Computed values

At the r²SCAN level, Na₉Li₁₉Si₇O₂₈ (P1, no. 1) shows a net magnetic moment μ of 0.00 μ_B/atom.

According to r²SCAN, Ba₃BN₃ (P4/mmm, no. 123) has a net magnetic moment μ of 0.00 μ_B/atom.

At the LDA level, ZrAsP (P4/nmm, no. 129) shows a net magnetic moment μ of 0.00 μ_B/atom.

According to r²SCAN, Sr2Ir5B4 (Fmmm) has a net magnetic moment μ of 0.00 μ_B/atom.

According to r2SCAN+rVV10, LaYNi₄ (F4̄3m, no. 216) has a net magnetic moment μ of 0.00 μ_B/atom.

At the r²SCAN level, Pd₂PtSn₃ (P6₃/mmc, no. 194) shows a net magnetic moment μ of 0.00 μ_B/atom.

At the r²SCAN level, Hg₂PCl₂ (C2/m, no. 12) shows a net magnetic moment μ of 0.00 μ_B/atom.

At the r2SCAN+rVV10 level, calcium chromate (CaCrO₄) (I4₁/amd, no. 141) shows a net magnetic moment μ of 0.00 μ_B/atom.